When orthorhombic Ti2NiO5 in Cmcm is calculated with PBEsol+DMFT at 600 K, paramagnetic, the maximum root-mean-square z component of the instantaneous local moment in DMFT is 1.90 μ_B, the maximum persistent local magnetic moment along one axis in the paramagnetic state (DMFT) is 1.85 μ_B and the DMFT spectral gap in the paramagnetic state is 2.3 eV.
When the (01-12) facet of trigonal Al3Mn4V2 in P-3m1 is calculated with DFT-r2SCAN, the work function is 3.8 eV.